Calculated properties

Within HSE, a Si vacancy near the interface of SiO2 on the polar faces of 4H-SiC (model 4) (1.3 Å into the 4H-SiC from interface 2, the C face, (000-1), of 4H-SiC against SiO2, at a site bonded to 4 C) (remark: one site in one model; the defect moves or rebonds away from this site; includes a wider rearrangement of the stack; not converged with the cell's size; this method missed its lab check) is found to have a +2/+1 trap level above the valence band edge of 4H-SiC of 1.20 eV, an E_CBM − ε(+2/+1) in 4H-SiC of 1.93 eV, an E(+2/+1) − E_V, with E_V of amorphous SiO2 of 3.70 eV, an E_C − E_t (+2/+1, a-SiO2) of 3.78 eV, a +1/-1 trap level above the valence band edge of 4H-SiC of 2.48 eV and an E_CBM − ε(+1/-1) in 4H-SiC of 0.66 eV.